At the G₀W₀@r2SCAN level, Bi<sub>2</sub>InO<sub>4</sub>F (#12) shows an onset energy of fast electron-initiated impact ionization (G0W0) of 8.03 eV, a calculated E<sub>g</sub> (G0W0, as used in the ionization rates) of 3.77 eV, a fast impact ionisation onset E<sub>onset</sub> for holes (G₀W₀) of 8.7 eV and a G0W0 electron lifetime at 15 eV above the CBM of 1.08 fs.

At the G₀W₀@r2SCAN level, ScSbSe<sub>3</sub> (#62) shows an onset energy of fast electron-initiated impact ionization (G0W0) of 4.6 eV, a calculated E<sub>g</sub> (G0W0, as used in the ionization rates) of 1.72 eV, a fast impact ionisation onset E<sub>onset</sub> for holes (G₀W₀) of 4.1 eV and a G0W0 electron lifetime at 15 eV above the CBM of 0.46 fs.

According to G₀W₀@r2SCAN, carbon (#227) has an onset energy of fast electron-initiated impact ionization (G0W0) of 12.75 eV, a calculated E<sub>g</sub> (G0W0, as used in the ionization rates) of 5.77 eV, a fast impact ionisation onset E<sub>onset</sub> for holes (G₀W₀) of 12.4 eV and a G0W0 electron lifetime at 15 eV above the CBM of 2.86 fs. In experiments on it, the band gap is 5.45 eV (diamond, undoped).

According to G₀W₀@r2SCAN, InAsSe (#62) has an onset energy of fast electron-initiated impact ionization (G0W0) of 5.13 eV, a calculated E<sub>g</sub> (G0W0, as used in the ionization rates) of 1.44 eV, a fast impact ionisation onset E<sub>onset</sub> for holes (G₀W₀) of 4.2 eV and a G0W0 electron lifetime at 15 eV above the CBM of 0.51 fs.

According to G₀W₀@r2SCAN, the technetium phosphide TcP<sub>3</sub> (#62) has an onset energy of fast electron-initiated impact ionization (G0W0) of 3.57 eV, a calculated E<sub>g</sub> (G0W0, as used in the ionization rates) of 0.59 eV, a fast impact ionisation onset E<sub>onset</sub> for holes (G₀W₀) of 3.3 eV and a G0W0 electron lifetime at 15 eV above the CBM of 0.53 fs.

According to G₀W₀@r2SCAN, ScSCl (#59) has an onset energy of fast electron-initiated impact ionization (G0W0) of 6.34 eV, a calculated E<sub>g</sub> (G0W0, as used in the ionization rates) of 3.77 eV, a fast impact ionisation onset E<sub>onset</sub> for holes (G₀W₀) of 11.5 eV and a G0W0 electron lifetime at 15 eV above the CBM of 0.57 fs.

At the G₀W₀@r2SCAN level, ScSI (#59) shows an onset energy of fast electron-initiated impact ionization (G0W0) of 5.85 eV, a calculated E<sub>g</sub> (G0W0, as used in the ionization rates) of 3.37 eV, a fast impact ionisation onset E<sub>onset</sub> for holes (G₀W₀) of 11.7 eV and a G0W0 electron lifetime at 15 eV above the CBM of 0.59 fs.

At the G₀W₀@r2SCAN level, cubic gallium antimonide shows an onset energy of fast electron-initiated impact ionization (G0W0) of 4.79 eV, a calculated E<sub>g</sub> (G0W0, as used in the ionization rates) of 0.77 eV, a fast impact ionisation onset E<sub>onset</sub> for holes (G₀W₀) of 4.2 eV and a G0W0 electron lifetime at 15 eV above the CBM of 0.49 fs. In experiments on GaSb (F-43m), the band gap is 0.73 eV (298 K).

At the G₀W₀@r2SCAN level, the bismuth ruthenium oxide Bi<sub>12</sub>RuO<sub>20</sub> (#197) shows an onset energy of fast electron-initiated impact ionization (G0W0) of 5.33 eV, a calculated E<sub>g</sub> (G0W0, as used in the ionization rates) of 1.70 eV, a fast impact ionisation onset E<sub>onset</sub> for holes (G₀W₀) of 5.1 eV and a G0W0 electron lifetime at 15 eV above the CBM of 0.78 fs.